Simulation summary

Within rev-vdW-DF2, Ir₂TeSeF₂ (space group P3m1, no. 156) (1/1 superlattice) is found to have a volume of 17.7 A^3/atom.